DFT results

Calculations on chalcopyrite CdP₂Sn with r2SCAN+rVV10 yield a theoretical band gap of 0.80 eV. In the lab, CdP2Sn (I-42d) shows a band gap of 1.14 eV. With GGA-PBEsol, we obtain for the (010) Ca₂CrNbO₆ surface in P2₁/c a surface energy of 1.43 J/m². With r2SCAN+D4, we obtain for Sb2OSe2 in C2/m a theoretical band gap of 1.13 eV. With r²SCAN, we obtain for FeSi₂ in Cmce an elongation of the equilibrium shape of 1.03, a flatness of the equilibrium shape of 1.04, a share of the equilibrium shape on its main form of face of 35 %, a mean surface energy of the equilibrium shape of 2.047 J/m², a formation energy of a 5 nm particle of -0.079 eV per atom and a sphericity of the equilibrium shape of 0.91.